* gas-phase reaction Ta(vinyl)F4 → TaF4 + vinyl: PBE0-D3(BJ) Ta-C distance to the leaving ligand in the reactant 2.114 Å, total Wiberg-Mayer bond order to the leaving ligand 0.92, relaxed force constant of the bond that breaks 255 N/m, Bader charge on the leaving ligand in the reactant -0.36 e, electronic dissociation energy to unrelaxed fragments 387 kJ/mol